DFT results

At the r2SCAN+rVV10 level, the etch step *NH2 + *NH → *N + NH3(g) (NH3 forming from NH2 and a neighbouring NH; once the site has reacted with 3 HBr) on clean β-Si3N4(0001) surface (cell area 1.50 nm²) (remark: the surface is metastable, as it has a lower form) shows a N-H distance at the transition state (a bond that the reaction forms) of 1.72 Å, a scissile N–H bond length in the transition structure of 1.12 Å, a N-Si bond length at the saddle point, shorter of two broken bonds of 1.77 Å, a N···Si distance in the TS, longer of the two bonds that break of 2.90 Å and a ν_imag(TS) (lower bound) of 833 cm-1.